PBE gives TiNbCo2Si2 (space group P21/m) a formation energy of -0.8 eV atom⁻¹.

HSE06@PBE gives K5AgTe3 (space group #189) (in the K5AgSe3 lattice) a computed Eg^dir of 2.174 eV.

PBEsol predicts that Ag2GeO3 (silver metagermanate) (space group #36) (in the Na2GeO3 lattice) (remark: doubtful) has a DOS within ~0.4 eV of EF of 0.061 states/eV per atom.

PBE+D3(BJ) gives Zn4SSe2Te (space group #156) a CBM effective mass of 0.11 m0.

PBE predicts that Al2NP (space group #156) has a B0 of 111 GPa.

PET-OMAD-S (machine-learned potential) predicts that CdPbSSe (space group #160) ((10-10) in-plane biaxial strain of +2%) has an atomic volume of 24 Å3/atom.

PBEsol predicts that Cd3Se2Te (space group #36) (uniaxially strained by -2.4% along [100]) has an atomic volume of 30 Å3/atom.

HSE06@PBE gives ordered Hf0.25Zr0.75O2 (space group #1) (uniaxially strained by -3% along [001]) a computed Eg^dir of 5.725 eV.